Calculated properties

Crystal, System, Functional, Remark, Quadrupole coupling C_Q of ¹⁷O [MHz]
InGaZnO₄ with an amorphous structure, "O atom (bonded to 2 In, 1 Ga and 1 Zn; 2.75 Å from the defect) at an O vacancy holding two H (charge +2; as one H on metal and a hydroxyl; the missing O was bonded to 3 In; nearest metals In at 2.0 Å, In at 2.1 Å, In at 2.3 Å, Zn at 3.1 Å and In at 3.2 Å)", HSE06 on r2SCAN geometries, such values missed their lab check; a learned potential made the glass, -2.30